Calculated properties

Compound  System  Functional  Result
aqueous [Ir(NH3)4(H2O)2]4+ complex  octahedral, S = 1/2  ωB97M-V/SMD//B3LYP-D4 with no outer waters  lowest Wiberg bond order from Ir to ammonia 0.46; highest Wiberg bond order from Ir to ammonia 0.58; Wiberg bond order from Ir to water 0.46
aqueous [Ir(NH3)2(H2O)4]⁴⁺  octahedral, doublet  ωB97M-V/SMD//B3LYP-D4 with no outer waters  lowest Wiberg bond order from Ir to ammonia 0.57; highest Wiberg bond order from Ir to ammonia 0.58; lowest Wiberg bond order from Ir to water 0.34; highest Wiberg bond order from Ir to water 0.54